First-principles data

## Y3C [R-3m], (11-20) surface, 3.5 Å film
rMS-RPBEl results
work function: 2.3 eV